Computed values

Formula, Symmetry, Functional, Energy relative to the Ia-3 structure [meV/atom]
In₂O₃, "Pnma, No. 62", DFT (PBE), 225.8